Calculated properties

With DFT-HSE06, we obtain for a neutral Ag-site vacancy (site 3 of 4) in triclinic Ag2Pt3 (P1, No. 1) (supercell of 30 atoms) a D(E) averaged from about 0.4 eV below to about 0.4 eV above E_F of 0.605 states/eV per atom.

Calculations on tetragonal MoRh6Sn (P4/mmm, No. 123) with DFT-r2SCAN yield a D(E) averaged from about 0.4 eV below to about 0.4 eV above E_F of 0.663 states/eV per atom.

Calculations on a Pt dopant on a Rh site (next to 8 Al and 6 Ni) in tetragonal Al2NiRh (P4/mmm, No. 123) (dopant: Pt, 8.33%) with TASK yield a D(E) averaged from about 0.4 eV below to about 0.4 eV above E_F of 0.448 states/eV per atom.

Calculations on an Al dopant on a Si site (site 5 of 5) in trigonal Ge2Si5Sn5 (P3m1, No. 156) (substitution level 1/15) with DFT-PBEsol yield a D(E) averaged from about 0.4 eV below to about 0.4 eV above E_F of 0.094 states/eV per atom.

With DFT-PBEsol, we obtain for monoclinic Fe13Ga9 (C2/m, No. 12) a D(E) averaged from about 0.4 eV below to about 0.4 eV above E_F of 0.800 states/eV per atom, a degree of spin polarisation around E_F of -42.44 % and a maximum spin magnetic moment on a single atom of 2.181 μB.

Calculations on an Au dopant on a Rh site in tetragonal CaP2Rh2 (I4/mmm, No. 139) (substitution level 1/10) with DFT-r2SCAN yield a D(E) averaged from about 0.4 eV below to about 0.4 eV above E_F of 0.470 states/eV per atom.

Calculations on orthorhombic Co2FeGe2 (Pmma, No. 51) with OFR2 yield a D(E) averaged from about 0.4 eV below to about 0.4 eV above E_F of 0.768 states/eV per atom, a degree of spin polarisation around E_F of -23.79 % and a maximum spin magnetic moment on a single atom of 2.376 μB.

With HSE12, we obtain for a neutral Ta-on-Hf antisite in HfTaVC2 (R3m) (35-atom cell) a D(E) averaged from about 0.4 eV below to about 0.4 eV above E_F of 0.174 states/eV per atom.